Simulation summary

amorphous InGaZnO4 of low density (4.75 g/cm³), O atom (bonded to 1 In and 2 Ga; 3.02 Å from the defect) at interstitial H (charge -1; as a hydroxyl; nearest metals Ga at 2.5 Å, Zn at 2.5 Å, Ga at 2.9 Å, Zn at 2.9 Å and Zn at 3.2 Å)
functional: LAK on r2SCAN geometries
remark: such values missed their lab check; a learned potential made the glass; metals trap two of the electrons, and in HSE06 such forms are almost never as stable as charge +1; includes a lasting rearrangement of the glass
electric quadrupole coupling constant C_Q of the O-17 nucleus: 4.93 MHz